DFT results

Compound  System  Theory  Remark  Maxwellian electron-impact ionization rate coefficient at Te = 2 eV [m³/s]  Maxwellian electron-impact ionization rate coefficient at Te = 3 eV [m³/s]  Maxwellian electron-impact ionization rate coefficient at Te = 5 eV [m³/s]  Maxwellian electron-impact ionization rate coefficient at Te = 10 eV [m³/s]
gaseous Ir(iPr-amd)(CO)  name: carbonyl(N,N'-diisopropylacetamidinato)iridium  binary-encounter-Bethe (BEB) theory on Hartree-Fock orbitals with an ωB97M-V threshold  not checked against measurements; Hartree-Fock's electronic state may differ from DFT's  1.4e-15  8.4e-15  4.6e-14  2.3e-13
gaseous SnBr3  name: tin tribromide  binary-encounter-Bethe (BEB) theory on Hartree-Fock orbitals with an ωB97M-V threshold  not checked against measurements  4.5e-16  3.9e-15  2.5e-14  1.2e-13
gaseous Sb(OMe)  name: methoxoantimony  binary-encounter-Bethe (BEB) theory on Hartree-Fock orbitals with an ωB97M-V threshold  not checked against measurements  6.1e-16  3.5e-15  1.7e-14  7.3e-14
gaseous Be(OH)2  name: dihydroxoberyllium  binary-encounter-Bethe (BEB) theory on Hartree-Fock orbitals with an ωB97M-V threshold  not checked against measurements  5.9e-17  6.3e-16  5.1e-15  3.1e-14
gaseous SbF  name: antimony monofluoride  binary-encounter-Bethe (BEB) theory on Hartree-Fock orbitals with an ωB97M-V threshold  not checked against measurements  4.4e-16  2.5e-15  1.2e-14  4.8e-14
gaseous AlMe(OSiH3)  name: methyl(siloxo)aluminium  binary-encounter-Bethe (BEB) theory on Hartree-Fock orbitals with an ωB97M-V threshold  not checked against measurements  6.2e-16  3.5e-15  1.9e-14  8.7e-14
gaseous TiCl3(OCH2CF3)  name: trichloro(2,2,2-trifluoroethoxo)titanium  binary-encounter-Bethe (BEB) theory on Hartree-Fock orbitals with an ωB97M-V threshold  not checked against measurements; Hartree-Fock's electronic state may differ from DFT's  1.5e-16  1.8e-15  1.6e-14  1e-13
gaseous As(NMe2)2  name: bis(dimethylamido)arsenic  binary-encounter-Bethe (BEB) theory on Hartree-Fock orbitals with an ωB97M-V threshold  not checked against measurements  1.1e-15  6e-15  3e-14  1.4e-13